{"formula": "β-BeI2", "case": "r2SCAN+rVV10 optimized structure", "xc": "diffusion Monte Carlo", "cohesive energy [eV/atom]": 2.73, "experiment": "BeI2 (phase not stated): cohesive energy 165.6 kcal/mol (298 K)"}
{"formula": "fcc Cu", "xc": "r2SCAN+rVV10", "cohesive energy [eV/atom]": 4.13, "experiment": "cohesive energy 80.4 kcal/mol, or 3.49 eV per atom (bulk)"}